{"compound": "Mn-doped (10-12)[1-210] symmetric tilt grain boundary in hcp Ru", "system": "taking the place of ruthenium atoms, 2.92 solute atoms per square nanometre", "method": "PBEsol + Landauer transport", "remark": "the same calculation in r2SCAN missed its lab check on pure metals' clean boundaries; what a magnetic solute adds depends strongly on the functional; the functionals differ on the solute's moment; may not be converged", "specific resistance added to the clean boundary's [fΩ m²]": -0.027, "specific resistance [fΩ m²]": 0.517, "mean electron reflection probability [%]": 47.2, "Landauer conductance per area [×10¹⁵ S/m²]": 0.9131}
{"compound": "O at the asymmetric 35.4° grain boundary (1 -4 1)/(-11 -4 5) (Σ27) in fcc Cu", "system": "lowest-energy solute arrangement identified, 4.92 per nm²", "method": "r²SCAN + Landauer transport", "remark": "this method missed its lab check on pure metals' clean boundaries; the solute changed the boundary's structure; a lower structure may exist", "specific resistance added to the clean boundary's [fΩ m²]": 0.58, "specific resistance [fΩ m²]": 0.746, "mean electron reflection probability [%]": 45.8, "Landauer conductance per area [×10¹⁵ S/m²]": 0.6132}
{"compound": "bcc-Mo Σ17(530)[001] STGB (solute: Si)", "system": "taking the place of molybdenum atoms, 1.15 solute atoms per square nanometre", "method": "PBEsol + Landauer transport", "remark": "the same calculation in r2SCAN missed its lab check on pure metals' clean boundaries; the solute changed the boundary's structure; may not be converged", "specific resistance added to the clean boundary's [fΩ m²]": 0.010, "specific resistance [fΩ m²]": 0.821, "mean electron reflection probability [%]": 50.4, "Landauer conductance per area [×10¹⁵ S/m²]": 0.6137}
{"compound": "substitutional Co on the Al site at the Σ5(310)[001] symmetric tilt grain boundary of CsCl-type NiAl", "system": "3.86 solute atoms/nm²", "method": "PBEsol + Landauer transport", "remark": "the same calculation in r2SCAN missed its lab check on pure metals' clean boundaries; the functionals differ widely on the added resistance; what a magnetic solute adds depends strongly on the functional; may not be converged", "specific resistance added to the clean boundary's [fΩ m²]": 0.122, "specific resistance [fΩ m²]": 0.678, "mean electron reflection probability [%]": 40.5, "Landauer conductance per area [×10¹⁵ S/m²]": 0.5980}
{"compound": "interstitial O at the (011) twin boundary in C54 TiSi2", "system": "3.53 solute atoms per nm², with a the shortest axis and c the longest", "method": "r²SCAN + Landauer transport", "remark": "this method missed its lab check on pure metals' clean boundaries", "specific resistance added to the clean boundary's [fΩ m²]": 0.842, "specific resistance [fΩ m²]": 1.67, "mean electron reflection probability [%]": 50.5, "Landauer conductance per area [×10¹⁵ S/m²]": 0.3031}
{"compound": "titanium on the Al sublattice at the Σ3 (112)[1-10] symmetric tilt grain boundary in RuAl with the CsCl structure", "system": "1.15 solute atoms/nm²", "method": "PBEsol + Landauer transport", "remark": "the same calculation in r2SCAN missed its lab check on pure metals' clean boundaries; may not be converged", "specific resistance added to the clean boundary's [fΩ m²]": 0.018, "specific resistance [fΩ m²]": 0.640, "mean electron reflection probability [%]": 46.7, "Landauer conductance per area [×10¹⁵ S/m²]": 0.7286}
{"compound": "S at the Σ5 (310)[001] symmetric tilt grain boundary of Ir (fcc)", "system": "interstitial dopant, areal concentration 1.07×10¹⁸ m⁻²", "method": "PBEsol + Landauer transport", "remark": "the same calculation in r2SCAN missed its lab check on pure metals' clean boundaries; may not be converged", "specific resistance added to the clean boundary's [fΩ m²]": -0.022, "specific resistance [fΩ m²]": 0.762, "mean electron reflection probability [%]": 61.1, "Landauer conductance per area [×10¹⁵ S/m²]": 0.8011}
{"compound": "substitutional Mn (Ni site) at the (110) twin boundary of NiSi in the MnP structure", "system": "2.94 solute atoms/nm²", "method": "PBEsol + Landauer transport", "remark": "the same calculation in r2SCAN missed its lab check on pure metals' clean boundaries; the functionals differ widely on the added resistance; what a magnetic solute adds depends strongly on the functional; the functionals differ on the solute's moment; may not be converged", "specific resistance added to the clean boundary's [fΩ m²]": 0.46, "specific resistance [fΩ m²]": 1.60, "mean electron reflection probability [%]": 49.7, "Landauer conductance per area [×10¹⁵ S/m²]": 0.3098}
{"compound": "θ-CuAl2 symmetric tilt grain boundary (101)[010] with substitutional S on Cu sites", "system": "4.34 solute atoms/nm²", "method": "r²SCAN + Landauer transport", "remark": "this method missed its lab check on pure metals' clean boundaries; a lower structure of the clean boundary exists; the solute changed the boundary's structure; may not be converged", "specific resistance added to the clean boundary's [fΩ m²]": 0.948, "specific resistance [fΩ m²]": 1.62, "mean electron reflection probability [%]": 61.2, "Landauer conductance per area [×10¹⁵ S/m²]": 0.3789}
{"compound": "Cl at the Σ5 (210)[001] symmetric tilt grain boundary in fcc Rh", "system": "substituting for Rh, 3.1 solute atoms per nm²", "method": "PBEsol + Landauer transport", "remark": "the same calculation in r2SCAN missed its lab check on pure metals' clean boundaries", "specific resistance added to the clean boundary's [fΩ m²]": 0.181, "specific resistance [fΩ m²]": 0.499, "mean electron reflection probability [%]": 53.9, "Landauer conductance per area [×10¹⁵ S/m²]": 1.080}
{"compound": "Cl at the asymmetric 61.9° grain boundary (1 -5 5)/(-7 -1 1) (Σ17) in fluorite CoSi2", "system": "lowest-energy solute arrangement identified, 3.96 per nm²", "method": "r²SCAN + Landauer transport", "remark": "this method missed its lab check on pure metals' clean boundaries; the solute changed the boundary's structure; a lower structure may exist; may not be converged", "specific resistance added to the clean boundary's [fΩ m²]": -0.42, "specific resistance [fΩ m²]": 2.55, "mean electron reflection probability (incident from the (1 -5 5) grain) [%]": 67.2, "mean electron reflection probability (incident from the (-7 -1 1) grain) [%]": 66.8, "Landauer conductance per area [×10¹⁵ S/m²]": 0.2626}